When ordered Mg0.5Hg0.25Zn0.25S (Cm) is calculated with MACE-MPA-0 (machine-learned potential), the lowest zone-center optical phonon frequency (negative if imaginary) is -33.61 cm⁻¹.

We ran revPBE on CsCaHfNbO6 (F-43m) and found that its average electron effective mass is 0.53 m_0.

We ran PBE+D3(BJ) on WMo2VS8 (Pmm2) (+4.5% isotropic strain within the (001) plane) and found that its length of lattice vector a is 3.291 Å, its unit-cell edge length b is 12.40 Å, its c-axis length is 5.393 Å, its mass density is 5.154 g/cc, its average nearest-neighbor distance ⟨d_NN⟩ is 2.375 Å and its minimum first-shell distance around V is 2.345 Å.

We ran PW91 on MgCuO2 (P-6m2) and found that its net magnetization is 0.00 μB per atom.